DFT results

Task: estimate the r2SCAN result for PdSiS (Pca2_1).
Answer: average Bader volume of Pd 18.1 Å³, average Bader volume of Si 11.5 Å³ and average Bader volume of S 19.8 Å³

Q: What does r²SCAN+rVV10 give for C22H12N2O2S (P-1)?
A: The average Bader volume of C is 9.9 Å³, the average Bader volume of H is 6.2 Å³, the average Bader volume of O is 19.2 Å³, the average Bader volume of N is 15.9 Å³ and the average Bader volume of S is 4.8 Å³.

Task: estimate the r²SCAN+rVV10 result for C22H16O2 (Pc).
Answer: average Bader volume of C 10.6 Å³, average Bader volume of H 6.6 Å³ and average Bader volume of O 15.7 Å³

Q: What does r2SCAN give for Rh6ZnAs4 (P-6m2)?
A: The average Bader volume of Rh is 15.6 Å³, the average Bader volume of Zn is 13.5 Å³ and the average Bader volume of As is 14.4 Å³.

Q: What does r2SCAN give for Y2CH2 (P-3m1)?
A: The average Bader volume of Y is 14.6 Å³, the average Bader volume of C is 20.5 Å³ and the average Bader volume of H is 10.1 Å³.

Task: estimate the r²SCAN+U result for Li2CdNiF6 (R3).
Answer: average Bader volume of Li 3.0 Å³, average Bader volume of Cd 14.1 Å³, average Bader volume of Ni 8.9 Å³ and average Bader volume of F 13.5 Å³

Task: estimate the r2SCAN result for La4RuPt (C2/c).
Answer: average Bader volume of La 27.4 Å³, average Bader volume of Ru 35.8 Å³ and average Bader volume of Pt 38.6 Å³

Task: estimate the r2SCAN result for Mg4Pd15Sb (P4/mmm).
Answer: average Bader volume of Mg 5.4 Å³, average Bader volume of Pd 18.0 Å³ and average Bader volume of Sb 16.6 Å³

Q: What does r²SCAN+rVV10 give for BaAu2SnSe3S (P1)?
A: The average Bader volume of Ba is 28.8 Å³, the average Bader volume of Au is 27.3 Å³, the average Bader volume of Sn is 19.5 Å³, the average Bader volume of Se is 31.2 Å³ and the average Bader volume of S is 28.3 Å³.

Task: estimate the r²SCAN+U result for Ni4GeVO8 (I-4m2).
Answer: average Bader volume of Ni 8.3 Å³, average Bader volume of Ge 8.0 Å³, average Bader volume of V 8.2 Å³ and average Bader volume of O 11.4 Å³

Task: estimate the r2SCAN result for Ni5ZnAl4 (P4/mmm).
Answer: average Bader volume of Ni 16.6 Å³, average Bader volume of Zn 11.4 Å³ and average Bader volume of Al 5.7 Å³

Task: estimate the r2SCAN result for Ag2SbTeSe4 (C2/c).
Answer: average Bader volume of Ag 19.9 Å³, average Bader volume of Sb 22.7 Å³, average Bader volume of Te 27.0 Å³ and average Bader volume of Se 26.2 Å³